Crystal & Symmetry & System & Theory & Remark & Result \\
\hline
Rb3TeF & Pm-3m & - & r²SCAN with independent particles and HSE06's gap, where absorption reaches 1 per μm & - & threshold energy hν for an absorption coefficient of 1 per micron 3.06 eV \\
Sn₂Sb₂Te₅ & R3̄m, no. 166 & - & r²SCAN+rVV10 with independent particles and r²SCAN+rVV10's gap, where absorption reaches 1 per μm & by direct transitions alone, 0.11 eV above the indirect gap & threshold energy hν for an absorption coefficient of 1 per micron 0.50 eV \\
CaAlSiH & P3̄m1, no. 164 & - & an independent-particle absorption spectrum (r²SCAN+D3, shifted to HSE06's gap) & by direct transitions alone, 0.47 eV above the indirect gap & threshold energy hν for an absorption coefficient of 1 per micron 1.13 eV \\
K₃NaHfTe₄ & Pnma, no. 62 & - & r²SCAN+rVV10 with independent particles and HSE06's gap, where absorption reaches 1 per μm & - & threshold energy hν for an absorption coefficient of 1 per micron 3.07 eV \\
ThCl₄ & I4₁/a, no. 88 & - & r²SCAN+rVV10 with independent particles and HSE06's gap, where absorption reaches 1 per μm & - & threshold energy hν for an absorption coefficient of 1 per micron 5.51 eV \\
Na₂ZnNCl & P4/mmm, no. 123 & - & r²SCAN+rVV10 with independent particles and HSE06's gap, where absorption reaches 1 per μm & by direct transitions alone, 1.29 eV above the indirect gap & threshold energy hν for an absorption coefficient of 1 per micron 3.55 eV \\
GaSn2Br5 & P21/c & - & r²SCAN+rVV10 with independent particles and HSE06's gap, where absorption reaches 1 per μm & 0.45 eV above the gap & threshold energy hν for an absorption coefficient of 1 per micron 3.00 eV \\
CaCd(SeCN)₄ & P1̄, no. 2 & gap: HSE06, wavelength: 589, thickness: 500 & r²SCAN with independent particles and HSE06's gap, where absorption reaches 1 per μm & by direct transitions alone, 0.18 eV above the indirect gap & threshold energy hν for an absorption coefficient of 1 per micron 4.12 eV \\
corundum-type In₂O₃ & R3̄c, no. 167 & - & r²SCAN with independent particles and G0W0's gap, where absorption reaches 1 per μm & by direct transitions alone, 0.41 eV above the indirect gap & threshold energy hν for an absorption coefficient of 1 per micron 3.40 eV \\
Ba₂MgMoO₆ & Fm3̄m, no. 225 & gap: G0W0, wavelength: 589, thickness: 500 & r²SCAN with independent particles and G0W0's gap, where absorption reaches 1 per μm & by direct transitions alone, 0.31 eV above the indirect gap & threshold energy hν for an absorption coefficient of 1 per micron 4.10 eV \\
KSbBr4 & C2/c & - & r²SCAN+rVV10 with independent particles and HSE06's gap, where absorption reaches 1 per μm & - & threshold energy hν for an absorption coefficient of 1 per micron 3.49 eV \\
ilmenite-type CuVO₃ & R3̄, no. 148 & gap: HSE06, wavelength: 589, thickness: 500 & r²SCAN with independent particles and HSE06's gap, where absorption reaches 1 per μm & by direct transitions alone, 0.03 eV above the indirect gap & threshold energy hν for an absorption coefficient of 1 per micron 1.49 eV \\
KOCN & Ima2 & gap: HSE06, wavelength: 589, thickness: 500 & r²SCAN with independent particles and HSE06's gap, where absorption reaches 1 per μm & by direct transitions alone, 0.79 eV above the indirect gap & threshold energy hν for an absorption coefficient of 1 per micron 7.15 eV \\
KCu₂TaS₄ & P2, no. 3 & gap: own, wavelength: 589, thickness: 500 & r²SCAN+rVV10 with independent particles and r²SCAN+rVV10's gap, where absorption reaches 1 per μm & by direct transitions alone, 0.24 eV above the indirect gap & threshold energy hν for an absorption coefficient of 1 per micron 2.50 eV \\
NaCuSe & P63/mmc & - & r²SCAN+rVV10 with independent particles and HSE06's gap, where absorption reaches 1 per μm & - & threshold energy hν for an absorption coefficient of 1 per micron 1.22 eV \\
Ba₃Zn₂As₂O₂ & C2/m, no. 12 & - & r²SCAN with independent particles and r²SCAN's gap, where absorption reaches 1 per μm & by direct transitions alone, 0.26 eV above the indirect gap & threshold energy hν for an absorption coefficient of 1 per micron 1.09 eV \\
Bi(NH₂)S & Immm, no. 71 & - & r²SCAN with independent particles and optB86b-vdW's gap, where absorption reaches 1 per μm & - & threshold energy hν for an absorption coefficient of 1 per micron 1.00 eV \\
delafossite CuGaO₂ & R3̄m, no. 166 & gap: HSE06, wavelength: 589, thickness: 500 & r²SCAN with independent particles and HSE06's gap, where absorption reaches 1 per μm & by direct transitions alone, 2.00 eV above the indirect gap & threshold energy hν for an absorption coefficient of 1 per micron 4.45 eV \\
PdSe₆Br₂ & P1̄, no. 2 & - & an independent-particle absorption spectrum (r²SCAN, shifted to HSE06's gap) & - & threshold energy hν for an absorption coefficient of 1 per micron 1.85 eV; IPA optical dielectric constant 8.63; polarization-dependent absorption edge shift 0.26 eV; theoretical blueshift of the optical absorption onset from the electronic band gap 0.36 eV \\
Ba₂(O₂)F₂ & C2/m, no. 12 & gap: HSE06, wavelength: 589, thickness: 500 & r²SCAN with independent particles and HSE06's gap, where absorption reaches 1 per μm & - & threshold energy hν for an absorption coefficient of 1 per micron 5.28 eV \\
B2AsP & R3m & - & r²SCAN with independent particles and HSE06's gap, where absorption reaches 1 per μm & by direct transitions alone, 2.17 eV above the indirect gap & threshold energy hν for an absorption coefficient of 1 per micron 3.93 eV \\
NaCuO & Cmcm, no. 63 & - & an independent-particle absorption spectrum (r²SCAN, shifted to HSE06's gap) & by direct transitions alone, 0.19 eV above the indirect gap & threshold energy hν for an absorption coefficient of 1 per micron 2.59 eV \\
CaMgBeN₂ & C2/m, no. 12 & - & r²SCAN with independent particles and HSE06's gap, where absorption reaches 1 per μm & by direct transitions alone, 0.91 eV above the indirect gap & threshold energy hν for an absorption coefficient of 1 per micron 2.89 eV \\
PdAu₂Cl₄ & I4/m, no. 87 & - & r²SCAN+rVV10 with independent particles and HSE06's gap, where absorption reaches 1 per μm & by direct transitions alone, 0.41 eV above the indirect gap & threshold energy hν for an absorption coefficient of 1 per micron 1.54 eV \\